{"compound": "Sr2LaYAg2Se6", "space_group": "Cm", "method": "DFT-PBEsol", "remark": "doubtful", "static dielectric constant": 16.7}
{"compound": "sphalerite ZnTe", "system": "shear strain of +4.5% between the [001] and [110] directions", "method": "r2SCAN+D3(BJ)-ATM", "static dielectric constant": 10.4, "experimental value": "unstrained ZnTe (zincblende, F-43m): static permittivity = 10.3"}